DFT results

## Sr2BN2Br (space group R-3m)
DFT (r2SCAN) results
lowest optical phonon frequency at Γ (imaginary shown as negative): 53.23 1/cm
phonon thermal conductivity along the c-axis at room temperature: 3.108 W/m·K

## FePb (space group P6/mmm)
MACE-MPA-0 (machine-learned potential) results
lowest optical phonon frequency at Γ (imaginary shown as negative): 54.47 1/cm

## Cd5SeTe4 (space group I-4)
PET-OMAD-S (machine-learned potential) results
lowest optical phonon frequency at Γ (imaginary shown as negative): 40.24 1/cm
Tr(κL)/3 at room temperature: 4.600 W/m·K
lattice thermal conductivity κ⊥ (normal to c) at room temperature: 4.621 W/m·K
phonon thermal conductivity along the c-axis at room temperature: 4.559 W/m·K
κl,avg (300 K, no isotope scattering): 4.653 W/m·K

## zirconium molybdenum tungsten silicide (Zr3MoW2Si3) (space group Amm2)
DFT (PBEsol) results
lowest optical phonon frequency at Γ (imaginary shown as negative): 107.3 1/cm

## intermetallic NiRhAl2 (space group R3m), same cell size and shape as NiAgAl2
DFT (r2SCAN) results
lowest optical phonon frequency at Γ (imaginary shown as negative): 69.88 1/cm

## rubidium lithium hydride (RbLi2H3) (space group Immm)
PET-MAD-S 1.6 (machine-learned potential) results
lowest optical phonon frequency at Γ (imaginary shown as negative): 183.9 1/cm

## Ti6In2O (space group P-3m1)
hybrid DFT (HSE06) results
lowest optical phonon frequency at Γ (imaginary shown as negative): 113.4 1/cm

## BeCd3Se4 (space group I-42m)
DFT (r2SCAN) results
lowest optical phonon frequency at Γ (imaginary shown as negative): 50.14 1/cm